Simulation summary

HSE06 predicts that YMnInBr6 (space group P-31c) has a theoretical E_gap of 3.67 eV.